Task: estimate the r2SCAN result for trigonal TaSi₄C₅ (#156) (biaxial ε_∥ = -1.5%, (0001) plane).
Answer: calculated band gap 0.00 eV

Task: estimate the SevenNet-0 (machine-learned potential) result for Bi2Sc4InGaN8 (Cmmm).
Answer: softest optical mode frequency at q = 0 (negative if unstable) -77.48 cm^-1

Q: What does SevenNet-0 (machine-learned potential) give for rhombohedral InAlO₃ (#155)?
A: The volume is 10.9 A^3/atom.

Task: estimate the PET-MAD-S 1.6 (machine-learned potential) result for Ge3SiO8 (C2) (+1% biaxial strain in the (001) plane).
Answer: volume 14.8 A^3/atom

Task: estimate the PBEsol result for L12 In₃Y.
Answer: shear modulus (VRH average) 31.14 GPa, Hill-averaged Young's modulus 80.44 GPa, elastic stiffness c11 102.7 GPa, elastic stiffness c12 45.08 GPa, elastic stiffness c44 32.81 GPa and Poisson's ratio ν_H in the Hill approximation 0.291

Task: estimate the PBE result for Sn3GeSi2 (P3m1) (+0.5% biaxial strain in the (10-10) plane).
Answer: E_strain 0.331 meV/atom and average in-plane stress (σ_xx + σ_yy)/2 (tensile > 0) 0.514 GPa

Q: What does PBE give for CuAu-ordered Ga₂PAs (#115)?
A: The m_h* (harmonic average over directions) is 0.151 mₑ.

Task: estimate the RPBE result for Ag2AuSn (P3m1) (+0.5% biaxial strain in the (0001) plane).
Answer: average electron speed at the Fermi level 10.34 10⁵ m/s

Q: What does optB88-vdW give for tetragonal Cu₂MoTi (#99)?
A: The DOS within ~0.2 eV of E_F is 1.092 states/eV per atom and the average electron speed at the Fermi level is 2.091 10⁵ m/s.

Task: estimate the PBEsol result for Cd3ZnS3Se (R3m).
Answer: B_0 63 GPa

Q: What does r2SCAN give for monoclinic SnGe₃Se₄ (#12) (+1% biaxial strain in (001), no Poisson relaxation)?
A: The E_strain is 1.693 meV/atom and the average in-plane stress (σ_xx + σ_yy)/2 (tensile > 0) is 1.254 GPa.

Q: What does PBE+U give for tetragonal V₄Rb₂O₉ (#84)?
A: The largest local spin magnetic moment μ_spin is 1.070 μB.

Q: What does r2SCAN give for orthorhombic NbTaC₂ (#59)?
A: The volumetric mass density is 11.03 g/cc, the mean NN distance is 2.223 Å, the a-axis length is 3.165 Å, the unit-cell parameter b is 4.476 Å, the lattice constant c is 6.329 Å and the average of the 6 shortest interatomic distances from the C site is 2.238 Å.

Task: estimate the PBE result for monoclinic GeSi₃ (#8) (uniaxial ε_[001] = +2%, ε_⊥ = 0).
Answer: mean NN distance 2.390 Å, distance from germanium to the closest atom in its first coordination shell 2.397 Å and maximum first-shell bond length around germanium 2.510 Å

Q: What does PBE+U give for tetragonal Bi₂PrO₄I (#123) (16 GPa)?
A: The magnetic moment per atom is 0.25 μ_B/atom.

Q: What does MACE-MPA-0 (machine-learned potential) give for a sheet of NbSeTe (-2% biaxial strain in its plane)?
A: The E_strain is 8.934 meV/atom and the average in-plane stress (tensile positive) is -1.980 N/m.